First-principles data

Task: estimate the SG4 result for Nb3W9S16Cl2Te6 (P3) (pair in the close arrangement) (remark: doubtful: it includes the strain energy of another functional's geometry).
Answer: binding energy Eb of the defect pair (negative for attraction) 0.761 eV